La$_{2}$TaSbO$_{8}$ (Cm) by PBE → m$_{e}$* 1.41 mₑ
4H-PbI$_{2}$, sheet, thickness 1 layer by LDA → m$_{e}$* 0.25 mₑ
ordered Sn$_{0.375}$Ge$_{0.125}$Si$_{0.5}$C (R3m) by PBEsol+D3 → m$_{e}$* 0.31 mₑ
ordered Ga$_{0.5}$Al$_{1.5}$BN$_{3}$ (P31m) by r2SCAN → m$_{e}$* 0.42 mₑ
BiSbSeTe2 (P21/m), sheet, 1 layer by r2SCAN+D3(BJ) → m$_{e}$* 0.11 mₑ
tetradymite-type Bi$_{2}$Te$_{2}$Se (R-3m), sheet, thickness 1 layer by vdW-DF2 → m$_{e}$* 0.10 mₑ
In3 S1 Se1 Te1 (Cm, monoclinic) by LDA (remark: doubtful: the gap is so narrow that the bands may be inverted) → m$_{e}$* 0.06 mₑ
YScTaNbO$_{8}$ (P2) by PBEsol (remark: doubtful) → m$_{e}$* 2.71 mₑ
ordered CoBr$_{0.5}$Cl$_{2.5}$ (Amm2) by rev-vdW-DF2 (remark: doubtful) → m$_{e}$* 1.69 mₑ
ordered Hf$_{0.25}$Zr$_{0.5}$Ti$_{0.25}$O$_{2}$ (Amm2) by PBE+U (remark: doubtful) → m$_{e}$* 1.58 mₑ
Al$_{7}$P$_{3}$Sb$_{4}$ (C2) by PBE+D3 (remark: doubtful) → m$_{e}$* 0.34 mₑ
B2O3 (R-3c), sheet, 1 layer by r2SCAN+rVV10 → m$_{e}$* 0.66 mₑ
rhombohedral MoS$_{2}$, sheet, 5 monolayers by LDA → m$_{e}$* 0.69 mₑ
AgBiCrMoO$_{8}$ (I-4) by rVV10+U → m$_{e}$* 1.96 mₑ
Sc$_{2}$AlN$_{3}$ (Immm) by mBJ → m$_{e}$* 0.43 mₑ
PbHfSi$_{3}$O$_{9}$ (P-6c2) by LAK → m$_{e}$* 1.53 mₑ
LaScO$_{3}$ (R-3c) by BLYP → m$_{e}$* 1.18 mₑ
Cd$_{3}$SeS$_{2}$ (Imm2) by r2SCAN+D3(BJ) → m$_{e}$* 0.13 mₑ
ordered GaSe$_{0.5}$S$_{0.5}$ (Cm) by r2SCAN+D3(BJ) (remark: doubtful) → m$_{e}$* 0.44 mₑ
Y$_{3}$GaSc$_{6}$N$_{10}$ (Pm) by AM05 (remark: doubtful: the gap is so narrow that the bands may be inverted) → m$_{e}$* 0.25 mₑ
LaBiScAlO$_{6}$ (R3) by PBE → m$_{e}$* 0.49 mₑ
ordered AlSb$_{0.5}$As$_{0.25}$P$_{0.25}$ (P-42m) by PBEsol+D3(BJ) → m$_{e}$* 0.13 mₑ
MgSiO$_{3}$ (C2/m) by r2SCAN+D3(BJ) → m$_{e}$* 0.40 mₑ
CuAg$_{2}$TeS$_{3}$Cl (Cm) by PBE (remark: doubtful) → m$_{e}$* 0.29 mₑ
AlInGaAs$_{3}$ (P1) by WC → m$_{e}$* 0.04 mₑ
AgPS$_{3}$ (C2/m) by r2SCAN → m$_{e}$* 1.42 mₑ
MoSeTe, sheet by LDA → m$_{e}$* 0.60 mₑ
BiSb$_{3}$Se$_{4}$Te$_{2}$ (Pm) by PBE+D3(BJ) (remark: doubtful: the gap is so narrow that the bands may be inverted) → m$_{e}$* 0.12 mₑ
ordered Sn$_{0.25}$Si$_{0.75}$S$_{2}$ (C2) by r2SCAN → m$_{e}$* 0.64 mₑ
AlIn5P3As3 (Cm) by PBEsol (remark: doubtful: the gap is so narrow that the bands may be inverted) → m$_{e}$* 0.03 mₑ
BaSrTiSnO$_{6}$ (F-43m) by LDA (remark: doubtful) → m$_{e}$* 2.98 mₑ
CaCdBi$_{4}$O$_{12}$ (Pm) by r2SCAN → m$_{e}$* 0.56 mₑ